ωB97X-D3(BJ) gives the reactant complex of the gas-phase reaction HfCpCl3 + Si(OH)(NH2)3 → Hf(OSi(NH2)3)Cl3 + CpH (singlet; second reactant: a molecular model of a silanol on nitride; surface modeled: silicon nitride) a d(Hf–C) for the bond broken by the reaction of 2.49 Å, a MBO of the Hf–C bond that breaks in the reaction of 1.86, a d(H–O) for the bond broken by the reaction of 0.97 Å, a MBO of the H–O bond that breaks in the reaction of 0.90, a r(Hf–O) for the bond made in the reaction of 2.35 Å and a Mayer bond order (MBO) of the Hf–O bond created during the reaction of 0.33.